Within rev-vdW-DF2, H2 adsorbed on Mo(110) precovered with 4.5 N(CH3)2 per nm² (1.12 nm² cell) (remark: it may split as it lands) is found to have an adsorbate H–H bond length of 0.75 Å.